Simulation summary

m-hafnium oxide, N_i-Nb_Hf pair, q = -1, S = 1/2, approximately C1 symmetry by r2SCAN on HSE06 geometries (remark: this charge is never the stable one) → N↑ − N↓ summed over all Hf atoms 0.04 electrons, N↑ − N↓ summed over all N atoms 0.02 electrons, N↑ − N↓ summed over all Nb atoms 0.77 electrons, N↑ − N↓ summed over all O atoms 0.16 electrons